Calculated properties

Calculations on HfAgIn (P6$_3$/mmc, No. 194) with r²SCAN yield a crystallographic density D$_x$ of 11.08 g/cm3, a nearest-neighbor distance averaged over all atoms of 2.854 Å, a unit-cell parameter a of 4.745 Å, a unit-cell edge length c of 6.167 Å and a mean distance between the silver site and the 11 closest atoms of 3.022 Å.
With HSE, we obtain for SrO$_2$ (Pna2$_1$, No. 33) a crystallographic density D$_x$ of 4.456 g/cm3, a nearest-neighbor distance averaged over all atoms of 1.826 Å, a unit-cell parameter a of 7.485 Å, a b of 3.803 Å, a unit-cell edge length c of 6.265 Å and a mean distance between the strontium site and the 8 closest atoms of 2.563 Å. Experimentally, SrO2 (tetragonal, I4/mmm) has a density of 4.78 g/cm³ (298 K).
With r²SCAN, we obtain for ordered In$_{0.75}$Al$_{0.25}$As$_{0.25}$Sb$_{0.75}$ (Cm, No. 8) a crystallographic density D$_x$ of 5.279 g/cm3, a nearest-neighbor distance averaged over all atoms of 2.668 Å, a unit-cell parameter a of 14.87 Å, a b of 4.492 Å, a unit-cell edge length c of 7.759 Å and a cell angle beta (conventional cell) of 99.86 °.
Calculations on SrCuZnGa (R3m, No. 160) with r²SCAN yield a crystallographic density D$_x$ of 5.436 g/cm3, a nearest-neighbor distance averaged over all atoms of 2.662 Å, a unit-cell parameter a of 4.274 Å, a unit-cell edge length c of 16.58 Å and a mean distance between the copper site and the 6 closest atoms of 2.540 Å.
Calculations on KYSe2 (R3m) with r²SCAN yield a crystallographic density D$_x$ of 4.047 g/cm3, a nearest-neighbor distance averaged over all atoms of 2.987 Å, a unit-cell parameter a of 4.175 Å, a unit-cell edge length c of 23.32 Å and a mean distance between the selenium site and the 3 closest atoms of 2.887 Å.
Calculations on Ag2HgSnSe4 (I-42m) with r²SCAN yield a crystallographic density D$_x$ of 6.264 g/cm3, a nearest-neighbor distance averaged over all atoms of 2.603 Å, a unit-cell parameter a of 6.037 Å, a unit-cell edge length c of 12.38 Å and a mean bond length at the Se site for 4-fold coordination of 2.637 Å. Experimentally, Ag2HgSnSe4 (orthorhombic, Pmn21) has a density of 6.523 g/cm³ (calculated from X-ray cell).
Calculations on Y3CuIn2Al3 (P-62m) with r²SCAN yield a crystallographic density D$_x$ of 5.440 g/cm3, a nearest-neighbor distance averaged over all atoms of 2.796 Å, a unit-cell parameter a of 7.206 Å, a unit-cell edge length c of 4.349 Å and a mean distance between the indium site and the 9 closest atoms of 3.025 Å.
With HSE, we obtain for Cd$_2$VO$_4$ (C2/m, No. 12) a crystallographic density D$_x$ of 6.103 g/cm3, a nearest-neighbor distance averaged over all atoms of 1.965 Å, a unit-cell parameter a of 12.00 Å, a b of 3.172 Å, a unit-cell edge length c of 5.302 Å and a cell angle beta (conventional cell) of 113.6 °.
Calculations on Sr2Al2Si2P5N (P1) with r²SCAN yield a crystallographic density D$_x$ of 3.023 g/cm3, a nearest-neighbor distance averaged over all atoms of 2.213 Å, a unit-cell parameter a of 6.074 Å, a b of 6.625 Å, a unit-cell edge length c of 6.884 Å and a mean bond length at the N site for 2-fold coordination of 1.785 Å.
Calculations on Ti$_2$PtAl$_3$ (R$\bar{3}$m, No. 166) with r²SCAN yield a crystallographic density D$_x$ of 6.604 g/cm3, a nearest-neighbor distance averaged over all atoms of 2.663 Å, a unit-cell parameter a of 5.148 Å, a unit-cell edge length c of 12.22 Å and a mean distance between the platinum site and the 6 closest atoms of 2.521 Å.
With HSE, we obtain for LuScAs2O8 (I-4) a crystallographic density D$_x$ of 6.392 g/cm3, a nearest-neighbor distance averaged over all atoms of 1.784 Å, a unit-cell parameter a of 4.870 Å, a unit-cell edge length c of 10.90 Å, a mean bond length at the Lu site for 8-fold coordination of 2.309 Å and a mean bond length at the Sc site for 8-fold coordination of 2.258 Å.
Calculations on Ba2MgS2Cl2 (I4/mmm) with r²SCAN yield a crystallographic density D$_x$ of 3.689 g/cm3, a nearest-neighbor distance averaged over all atoms of 2.774 Å, a unit-cell parameter a of 4.949 Å, a unit-cell edge length c of 15.95 Å and an average Cl nearest-neighbor distance of 2.846 Å.
With HSE, we obtain for ordered MgPbS$_{1.5}$Se$_{0.5}$ (R3m, No. 160) a crystallographic density D$_x$ of 4.542 g/cm3, a nearest-neighbor distance averaged over all atoms of 2.582 Å, a unit-cell parameter a of 4.102 Å, a unit-cell edge length c of 48.03 Å and a mean distance between the lead site and the 4 closest atoms of 2.907 Å.
Calculations on ordered Ru$_2$ZnSn$_{0.5}$Ge$_{0.5}$ (P4/mmm, No. 123) with r²SCAN yield a crystallographic density D$_x$ of 10.67 g/cm3, a nearest-neighbor distance averaged over all atoms of 2.614 Å, a unit-cell parameter a of 4.293 Å, a unit-cell edge length c of 6.132 Å and a mean distance between the tin site and the 8 closest atoms of 2.687 Å.
With r²SCAN, we obtain for Cu$_4$HgO$_5$ (I4/m, No. 87) (remark: doubtful: two programs disagree under PBEsol) a crystallographic density D$_x$ of 8.456 g/cm3, a unit-cell parameter a of 7.210 Å and a unit-cell edge length c of 4.041 Å.
Calculations on Sc$_6$YInO$_{12}$ (R$\bar{3}$, No. 148) with HSE yield a crystallographic density D$_x$ of 4.440 g/cm3, a nearest-neighbor distance averaged over all atoms of 2.073 Å, a unit-cell parameter a of 9.052 Å, a unit-cell edge length c of 10.52 Å and a mean distance between the indium site and the 6 closest atoms of 2.128 Å.